bare MgO(100) slab, recoil ejection of Mg from the surface, kick along the outward normal to the Mg atom, which has 5 Mg-O bonds to the surface and lies 0.04 Å below the highest atom, 1.41 nm² cell at 0 K, one trajectory after a recoil of 12.64 eV | r2SCAN molecular dynamics | magnetic moment within the Mg's atomic spheres (at 62.32 fs): 0.18 μB | magnetic moment within the Mg's atomic spheres (at 86.32 fs): 0.07 μB